a-SiO2 with 4.1 surface OH sites per nm², etch step (*O)SiF3 + H(g) → *OH + SiF3(g) (H• breaking the last Si-O back bond, from the O side; once the site has reacted with 2 HF), at a site with one Si that starts bonded to F at 1.56, F at 1.57, F at 1.57 and O at 1.60 Å, whose 1.60 Å bond breaks, 1.45 nm² cell by r²SCAN+rVV10 (remark: one patch of a glass that a learned potential made; one site of one small amorphous model; the surface is metastable, as it has a lower form) -> change in supercell dipole along the outward surface normal, from the pre-reaction surface to the post-reaction surface free of gaseous products 0.16 e Å
N diffusion along the (10-13)[1-210] symmetric tilt grain boundary in hcp Ru by DFT-r2SCAN (remark: this method missed its lab check) -> E_seg relative to the most stable bulk Ru site (negative = bound) -1.35 eV
[Au(C2H3O2)(OH)(H2O)2]⁺ in aqueous solution, square planar, singlet, ligand bound by 1 carboxyl O; ligand, in any protonation state: acetate by ωB97M-V/SMD//B3LYP-D4 with no outer waters -> ligand carboxyl O–Au Wiberg bond order 0.47, WBO(Au–OH) 0.59, minimum gold–water Wiberg bond index 0.30, maximum Au–OH₂ Wiberg bond index 0.31
decomposition of SiF2I2* into SiFI2* and F* over the Mo/Si-terminated (110) facet of MoSi2 in its tetragonal phase by optB88-vdW//rev-vdW-DF2 (remark: not checked against measurements) -> reaction energy at infinite separation of the adsorbed species -0.31 eV